compound	case	theory	remark	through-thickness electric field in the film (positive along P, negative against it) [MV/cm]
ferroelectric o-phase (Pca21) Hf0.5Zr0.5O2 (001) layer between two grounded W (110) contacts	8 cation planes thick, ordered alloy, bcc W strained to fit the film, abrupt single-domain model, polarization counted from cubic fluorite, with Mg in place of all the outermost cations and 1 O removed for each outermost cation at its top interface, polarized away from the top interface	LDA on r²SCAN+rVV10 geometries	not checked against measurements; the film became distorted at an interface	-4.0
a shorted capacitor of polar (Pca21) HfO2 (111) between Cr(111) electrodes	6 cation planes thick, bcc Cr strained to fit the film, abrupt single-domain model, polarization counted from cubic fluorite	LDA on r²SCAN+rVV10 geometries	not checked against measurements; the electrode is strained by up to 5.6%; sensitive to spin	2.6